r²SCAN+rVV10 gives the band of the antisymmetric N-H stretch of NH2 bonded to Hf (2 modes per cell) at the reacting site after the step N-Hf(NH2)(NEtMe)2* + NH3 → N-Hf(NH2)2(NEtMe)* + HNEtMe (earlier: Hf(NEtMe)4 binds at N-H and loses NEtMe as HNEtMe, then NH3 replaces the grafted group's NEtMe with NH2, releasing HNEtMe) on (0001) surface of β-Si$_{3}$N$_{4}$ bearing 6.0 NH$_{2}$ and 6.0 NH per square nanometer (slab model with a cell area of 1.5 nm²) (remark: such values missed their lab check in r2SCAN+rVV10; the product may have lower forms) an intensity-weighted average harmonic wavenumber of 3583 cm-1, an anharmonic vibrational frequency in the Morse approximation of 3424 cm-1 and a harmonic frequency ω of the deuterated analog (D for H) of 2638 cm-1. HSE06 at r²SCAN's lattice predicts that an interstitial H atom adjacent to As-site O in cubic gallium(III) arsenide (charge 0, C3v symmetry, local vibrational mode: the 3rd highest of 4, shared by the defect's O and H, 2-fold degenerate) (remark: the cell may be too small) has a harmonic vibrational frequency (64-site supercell, single k-point) of 411 cm-1.